Computed values

[BEEF-vdW] Y3NiZn2Al3 (P-62m), neutral Y vacancy, 27-atom cell, from the pure elements (remark: doubtful: it includes the strain energy of another functional's geometry): energy of formation = 3.11 eV
[r2SCAN+D3(BJ)] Al2InP3 (P3m1, No. 156), neutral point defect Vac_P (site 4 of 6), 48-atom cell, from the pure elements (remark: doubtful): energy of formation = 2.74 eV
[HSE06] In3Au4Sb3Bi2 (Cm, No. 8), neutral point defect Vac_Au (next to 3 Bi and 5 Sb), 36-atom cell, from the pure elements (remark: doubtful: it includes the strain energy of another functional's geometry): energy of formation = 0.44 eV
[HSE06] Y8SiSe3S4 (R-3m, No. 166), neutral point defect Y_i, 32-atom cell, from the pure elements (remark: doubtful: it includes the strain energy of another functional's geometry): energy of formation = 5.81 eV
[PET-OMAD-S (machine-learned potential)] Al9NiMo2 (P1, No. 1), neutral point defect Mo_Al (site 5 of 5), 36-atom cell, from the pure elements: energy of formation = 0.90 eV
[LDA] InSc2N3 (Pmmm, No. 47), neutral point defect Vac_In, 24-atom cell, from the pure elements (remark: doubtful: it includes the strain energy of another functional's geometry): energy of formation = 5.13 eV
[r2SCAN+D3(BJ)] TiBiAl2O6 (R3), neutral Ti vacancy, 40-atom cell, from the pure elements (remark: doubtful: it includes the strain energy of another functional's geometry): energy of formation = 2.40 eV
[MS-PBEl] Hf3Al2Sr3O12 (R3, No. 146), neutral point defect Vac_O (site 3 of 4), 40-atom cell, from the pure elements (remark: doubtful: it includes the strain energy of another functional's geometry): energy of formation = 6.28 eV
[PBEsol] BiPbO2F (P2_1/m, No. 11), neutral point defect Vac_O (next to 3 Bi and 1 Pb), 30-atom cell, from the pure elements: energy of formation = 3.68 eV
[r2SCAN] VHf5C2N4 (P3m1, No. 156), neutral point defect Va_N (site 4 of 4), 48-atom cell, from the pure elements (remark: doubtful): energy of formation = 2.07 eV
[PBEsol] AlSc4Y2N7 (R-3m, No. 166), neutral point defect Li_i, 42-atom cell, from the pure elements: energy of formation = 1.80 eV
[r2SCAN] Pt3Ti2Zr3 (P6_3/mcm, No. 193), neutral point defect Ti_i, 32-atom cell, from the pure elements: energy of formation = 2.62 eV
[HSE06] GaIn5P4Sb2 (C222, No. 21), neutral point defect Vac_In (site 1 of 3), 24-atom cell, from the pure elements (remark: doubtful: it includes the strain energy of another functional's geometry): energy of formation = 3.27 eV
[r2SCAN] MoNbS2Se2 (P-1, No. 2), neutral point defect Se_S (next to 2 Mo and 1 Nb), 24-atom cell, from the pure elements (remark: doubtful: it includes the strain energy of another functional's geometry): energy of formation = 0.38 eV
[PBEsol] Ru2LaGeP (I4mm, No. 107), neutral point defect La_i, 25-atom cell, from the pure elements: energy of formation = 6.21 eV
[BEEF-vdW] Pt5RuTi2 (Pbam, No. 55), neutral point defect Ti_Pt (site 3 of 3), 32-atom cell, from the pure elements (remark: doubtful: it includes the strain energy of another functional's geometry): energy of formation = -0.31 eV
[HSE06] Be2SeTe (P-4m2, No. 115), neutral point defect Be_i, 32-atom cell, from the pure elements (remark: doubtful: it includes the strain energy of another functional's geometry): energy of formation = 4.52 eV
[PET-MAD-S 1.6 (machine-learned potential)] CuPdHf4 (Cmmm, No. 65), neutral point defect Pd_Cu, 36-atom cell, from the pure elements: energy of formation = -1.05 eV
[vdW-DF3-opt2] ZnCd6MgSe8 (I-4m2, No. 119), neutral point defect Zn_Cd, 32-atom cell, from the pure elements (remark: doubtful: it includes the strain energy of another functional's geometry): energy of formation = -0.14 eV
[PBEsol] ZnHgCd4Te6 (Cm, No. 8), neutral point defect Vac_Cd (site 4 of 4), 36-atom cell, from the pure elements: energy of formation = 2.23 eV
[r2SCAN] Zr2PtNi3Si4 (P-4m2), neutral Zr vacancy, 40-atom cell, from the pure elements: energy of formation = 3.87 eV
[r2SCAN] La8As5P (I-4, No. 82), neutral point defect Vac_La (3-fold site), 28-atom cell, from the pure elements: energy of formation = 1.67 eV
[PBEsol] AgNi3La2Si4 (P-4m2, No. 115), neutral point defect Ag_i, 30-atom cell, from the pure elements: energy of formation = 2.03 eV
[MACE-MPA-0 (machine-learned potential)] AlTa3B8 (P6/mmm, No. 191), neutral point defect Vac_Al, 48-atom cell, from the pure elements: energy of formation = 0.26 eV
[HSE06] Hf3ScN4 (Pm-3m, No. 221), neutral point defect Vac_N (next to 6 Hf), 32-atom cell, from the pure elements (remark: doubtful: it includes the strain energy of another functional's geometry): energy of formation = 3.61 eV
[PET-OMAD-S (machine-learned potential)] GaSc5Te4 (I4/m, No. 87), neutral point defect Vac_Te, 30-atom cell, from the pure elements: energy of formation = 3.76 eV
[r2SCAN] Mo5Nb4 (P-3m1, No. 164), neutral point defect Vac_Mo (next to 1 Mo and 7 Nb), 36-atom cell, Nb-rich: energy of formation = 3.00 eV
[r2SCAN+SOC] InPdRhY (F-43m, No. 216), neutral point defect In_Rh, 32-atom cell, from the pure elements (remark: doubtful: it includes the strain energy of another functional's geometry): energy of formation = 0.98 eV
[AM05] Ni2MoSi3 (Pmc2_1, No. 26), neutral point defect Vac_Ni (next to 3 Mo, 2 Ni and 5 Si), 24-atom cell, from the pure elements (remark: doubtful: it includes the strain energy of another functional's geometry): energy of formation = 2.24 eV
[r2SCAN+D3(BJ)-ATM] Hf2ZrTiS8 (P3m1), neutral S vacancy (site 2 of 8), 36-atom cell, from the pure elements (remark: doubtful): energy of formation = 4.47 eV
[PBEsol] Sr2ScSbO6 (I4/m), neutral Sb-on-Sr antisite, 30-atom cell, from the pure elements: energy of formation = 6.53 eV
[r2SCAN+D4] LiOH (lithium hydroxide) (P4/nmm, No. 129), neutral point defect O_i, 48-atom cell, from the pure elements (remark: doubtful: it includes the strain energy of another functional's geometry): energy of formation = 1.16 eV